Compound & Case & Theory & Remark & Result \\
\hline
(100) surface of Si₀.₅Ge₀.₅ in the 2×1 reconstruction with one Cl at each end of every dimer & etch step (*Ge)2GeCl2 + HCl(g) → (*Ge)GeCl3 + *GeH (HCl breaking the Ge-Ge back bond; once the site has reacted with 1 HCl), reactant geometry at Ge: r(Ge–Cl) = 2.17, 2.18 Å and r(Ge–Ge) = 2.45, 2.46 Å, scissile bond 2.46 Å, A_cell = 1.22 nm² & rev-vdW-DF2//r2SCAN+rVV10 & r2SCAN+rVV10 missed its lab check on barriers; includes the strain of a crowded layer; one random arrangement of the alloy & activation barrier (from the adsorbed state) 1.40 eV; transition-state energy (relative to the separated reactants) 1.22 eV; reverse barrier 1.41 eV; overall barrier (largest rise from any state to a later one) 1.40 eV \\
interstitial H in amorphous Ga-Zn oxide (Ga:Zn = 1:5) & 150-atom sample no. 2 & HSE06 + transition-state theory with r2SCAN prefactors & a learned potential made the glass; the activation energy is too high, to judge by measurements & log10 of the defect's diffusivity in cm²/s (at 100 °C, Fermi level at the conduction band minimum, with trapping at charge -1) -22.2; log10 of the defect's diffusivity in cm²/s (at 200 °C, Fermi level at the conduction band minimum, with trapping at charge -1) -17.7; log10 of the defect's diffusivity in cm²/s (at 300 °C, Fermi level at the conduction band minimum, with trapping at charge -1) -14.7; log10 of the defect's diffusivity in cm²/s (at 400 °C, Fermi level at the conduction band minimum, with trapping at charge -1) -12.6 \\
hydroxylated β-Ga₂O₃(010) with a terminal-OH coverage of 5.8 per nm² and a bridging-OH coverage of 5.8 per nm² & reaction O-Sn(OMe)3* + H2O → O-Sn(OH)(OMe)2* + MeOH (co-reactant's ligand exchange; following O-H* + Sn(OMe)4 → O-Sn(OMe)3* + MeOH; the grafted Sn is bonded to two O and one OH of the surface), 1.37 nm² surface cell & rev-vdW-DF2//r2SCAN+rVV10 & not checked against measurements & adsorption energy before reaction (negative if bound) -0.64 eV; reaction energy (from the separated reactants to the separated products) -0.04 eV; reaction energy (from the separated reactants to the adsorbed products, before desorption) -0.36 eV; desorption energy of the gaseous product 0.33 eV \\
SiH₃Cl adsorbed on a MnP-type RhSi(011) slab (axes b < a < c), Si-terminated and precovered with 20.2 Rh per nm² & surface cell area 1.58 nm² & r2SCAN+rVV10//rev-vdW-DF2 & the same calculation in rev-vdW-DF2 missed its lab check on clean surfaces; an adsorbed state may be short-lived; it may split as it lands & adsorption energy (negative if bound) -0.81 eV \\
amorphous SiO2 with 4.1 OH per nm² & band of the wag of CH2 bonded to two C (one mode per cell) at the reacting site before the step O-H* + O-Si(nPr)Cl2* → (O)2Si(nPr)Cl* + HCl (earlier: Si(nPr)Cl3 binds at O-H and loses Cl as HCl), 1.5 nm² cell & PBEsol & such values missed their lab check in r2SCAN+rVV10; one small patch, and a learned potential made the glass & harmonic wavenumber 1303 cm-1 \\
Cl-covered Ge(001)-2×1 & reaction Si2H6(g) + Cl* → SiH3* + SiH3Cl(g) (exchange with a surface group; the two bonds swap partners) at a surface Ge atom, 2.56 nm² cell & ωB97M-V//r2SCAN+rVV10 & not checked against measurements & activation barrier (from the adsorbed state) 2.02 eV; transition-state energy (relative to the separated reactants) 1.75 eV; reverse barrier (from the adsorbed products) 2.91 eV; overall barrier (largest rise from any state to a later one, desorption included) 2.02 eV \\
CH₃C(CH)O on Al-terminated NiAl(100) & - & rev-vdW-DF2 & - & net Bader charge on the adsorbate -1.65 e; work function change on adsorption (one adsorbate per 1.0 nm²) -0.51 eV; highest harmonic wavenumber of the adsorbate 3055 cm-1 \\
bare (110)-oriented tantalum surface & ordered monolayer of the phosphonic acid C11H25O3P (R-PO(OH)2 → RPO3H* + ½ H2, R = undecyl), coverage 4.35 molecules nm⁻², 1 per surface cell & r2SCAN+rVV10 on rev-vdW-DF2 geometries & not checked against measurements & reaction energy per molecule (from the uncoated surface and the gas, negative if favourable) -4.11 eV; work function of the uncoated surface 5.01 eV \\
Si(100)-(2×1):F with F–Si–Si–F dimers & C atom (in C5H2F6O2; bonded to 3 F and C; C-F 1.33 to 1.36 Å, C-C 1.54 Å) of reacted hexafluoroacetylacetone (enol) (inserted into a surface Si-Si bond), surface coverage 0.85 nm⁻² & r2SCAN+rVV10 & other products may be lower & height above the adsorbate-free surface's top heavy atom 1.1 Å \\
clean wurtzite ZnO(101̄0) & ordered monolayer of the thiol C12H10S (R-SH → RS* + H*, R = biphenyl-4-yl, H* on a surface anion), coverage 3.98 molecules nm⁻², 2 per surface cell & BEEF-vdW on rev-vdW-DF2 geometries & not checked against measurements & reaction energy per molecule (from the uncoated surface and the gas, negative if favourable) -2.16 eV \\
reaction NiCp(NO)(g) + 5/2 N2H4(g) → Ni(s) + 5 HCN(g) + 5 H2(g) + NO(g) & - & ωB97M-V with measured sublimation enthalpies & this method missed its lab check & reaction enthalpy at 298 K 3.11 eV \\
saddle point on the gas-phase oxygen-transfer path from Ir(CH₂CHCH₂)(CO)₃ + N₂O to IrO(CH₂CHCH₂)(CO)₃ + N₂ & singlet pathway, elementary step 2 of 2 & ωB97X-D3(BJ) & - & N-O distance (bond that the reaction breaks) 3.14 Å; N-O Mayer bond order (bond that the reaction breaks) 0.00; Ir-O distance (bond that the reaction forms) 1.85 Å; Ir-O Mayer bond order (bond that the reaction forms) 1.24 \\